Compound & Case & Theory & Remark & Result \\
\hline
the reaction MoO(acac)* → Mo(acac)* + O* on Mo(110) & acac: acetylacetonate & rev-vdW-DF2 & - & TS imaginary mode frequency with a frozen slab (absolute value) 250 cm-1; ZPE difference between transition state and initial state -0.03 eV \\
reaction MoH2Cp2* → MoH2(cyclo[CCHCHCHCH])(Cp)* + H* on Si-terminated tetragonal MoSi2(112) precovered with 15.7 Si per nm² & 1.65 nm² cell & rev-vdW-DF2 & the surface itself rearranges; the layer rearranges into a lower form than its reference; the search may have missed a lower arrangement of the layer; the layer is metastable & TS imaginary mode frequency with a frozen slab (absolute value) 1286 cm-1; net atomic Bader charges summed over the adsorbate in the transition state -0.54 e; ZPE difference between transition state and initial state -0.21 eV \\